Computed values

formula & symmetry & system & theory & NH3 adsorption energy at a metal or metalloid cation site [eV] \\
\hline
orthorhombic MnGeO4 (110) surface & Cmmm, orthorhombic & on: cation & r²SCAN & -1.40 \\
wolframite-type GaTaO4 & P2/c & (110) surface, on: cation & r²SCAN & -2.47 \\
orthorhombic PdTi11O24 (001) surface & Pmmm, orthorhombic & - & r2SCAN+U & -2.30 \\
ceria (cerium dioxide) & - & (111) face & r²SCAN & -0.58 \\
cubic nickel rhodite (101) surface & - & on: cation & r2SCAN+U & -1.57 \\